When AuCuSn8 in C222 (under uniaxial strain of +1% in the [010] direction, other dimensions fixed) is calculated with DFT (PBE) (remark: doubtful: the k-mesh, or the interpolation on it, may be too coarse), the mean distance to the nearest neighbour is 2.830 Å, the shortest distance from Sn to its first shell of neighbours is 2.812 Å and the longest distance from Sn to its first shell of neighbours is 3.143 Å.

When 27R-SiC in R3m (+3.6% [1-100] uniaxial strain) is calculated with DFT (PBEsol), the mean transverse strain is -0.498 %.

When Ni2InSb in P21 (at 12 GPa) is calculated with DFT (PBEsol), the longest distance from Sb to its first shell of neighbours is 2.653 Å and the change in volume is -8.988 %.

We ran RPBE on CsGaSeTe in Fmmm (remark: doubtful: it includes the strain energy of another functional's geometry) and found that its energy of formation is -0.78 eV per atom.